DFT results

formula & symmetry & functional & remark & formation energy from the elements [eV/atom] \\
\hline
orthorhombic SrAg$_2$GaSn & Imm2, No. 44 & LDA & doubtful: it includes the strain energy of another functional's geometry & -0.35 \\